We ran r²SCAN on MnFe3GeSi3 [R3, #146] and found that its volume is 11.7 Å³ per atom.